Calculated properties

rhombohedral Ca2NI (space group R-3m) by PBE => calculated least direct gap 2.43 eV
tetragonal CsAuO (space group I4/mmm) by HSE06 => calculated least direct gap 2.51 eV
monoclinic RhNbO4 (space group P21) by r2SCAN => calculated least direct gap 1.16 eV
rhombohedral NiZrF6 (space group R-3) by r2SCAN+U => calculated least direct gap 5.45 eV